First-principles data

[r2SCAN + Boltzmann transport] H adatom on CsCl-type IrAl(110), one per surface cell, 101 Å² surface supercell (remark: this method missed its lab check on pure metals; a wider cell would probably scatter more): diffuseness 1 - p of electron scattering (share of drift momentum lost, 0 if specular) = 0.311, added resistivity times thickness per surface of a thick film (averaged over current directions) = 13.49 μΩ cm nm, added resistivity times thickness per surface of a thick film (current along [001]) = 6.49 μΩ cm nm, added resistivity times thickness per surface of a thick film (current along [1-10]) = 20.27 μΩ cm nm, diffuse-scattering cross-section per defect = 6.3 Å², rise in resistivity times thickness over the clean surface's, scaled to one defect per nm² = 2.75 μΩ cm nm